First-principles data

Within r2SCAN+rVV10, the etch step (*GeH)(*Si)2SiF + HF(g) → (*GeH)(*Si)SiF2 + *SiH (HF breaking the Si-Si back bond) on Si0.5Ge0.5(100)-(2×1):H (one H per dimer atom) (1.22 nm² surface cell, reaction at Si breaking its 2.36 Å bond, initial-state bond distances 1.62 Å (F), 2.35 Å (Si), 2.36 Å (Si) and 2.46 Å (Ge)) (remark: its k-points omit Γ, so the gap may be too wide; one random arrangement of the alloy) is found to have an energy of the highest occupied state of the initial slab, referenced to vacuum of -5.23 eV and a vacuum-aligned LUMO level of the starting slab of -3.62 eV.
A C atom (in C8H10O2Ru; bonded to 2 H, C and Ru; one of 2 alike) of the adsorbed product of the step Ru(dmbd)(CO)3 → Ru(dmbd)(CO)2* + CO* (dmbd = 2,3-dimethylbutadiene) on bare Pt(111) surface (coverage 0.94 × 10¹⁴ cm⁻²) was studied in PBEsol ΔSCF on r2SCAN+rVV10 geometries (remark: not checked against measurements; the program warned about the relaxation's electronic state; the product may have lower forms), where its core-level C 1s binding-energy shift (relative to C bonded to 2 H, C and Ru in gaseous Ru(dmbd)(CO)3, after adding the adsorbate-free surface's work function) equals -0.72 eV.